DFT results

When MgAg2GeSe4 in C2 is calculated with DFT (LDA), the reciprocal of the direction-averaged inverse hole effective mass is 0.195 m₀.
When Ge-site Sn (Sn_Ge) (10-fold site) in LaGe5 in Immm, #71 (site fraction 1/20) is calculated with DFT (LDA), the DOS within ~0.4 eV of EF is 0.405 states/eV per atom.
When RhTeS2 in R-3m, #166 is calculated with DFT-r2SCAN, the volume per atom is 21.2 Å^3/atom.
We ran r²SCAN+SOC on Ta3W4Mo2 in P-3m1, #164 and found that its DOS within ~0.2 eV of EF is 0.406 states/eV per atom.